Crystal & Space group & Theory & L* (CIELAB colour) & Color coordinate a* & CIELAB yellow-blue coordinate b* & C* \\
\hline
BaMgAuSn2 & I-4m2 & DFT-r2SCAN & 75 & -3 & -1 & 3 \\
Nb8Ta3 & C2/m, No. 12 & DFT-r2SCAN & 76 & 2 & -3 & 4 \\